Calculated properties

vacuum-separated HfO2 (101) slab containing 3 cation planes and constructed from the tetragonal structure (space group P42/nmc), indexed in a 3.6 × 3.6 × 5.2 Å basis, double-sided H2O adsorption, 4 per side per 45 Å² cell | r²SCAN+rVV10 (remark: not checked against measurements; it may have no barrier to the lower form; only metastable) | bulk-referenced out-of-plane strain between cation planes 1 and 2 (labeled from the surface, two-face average) 1.7 %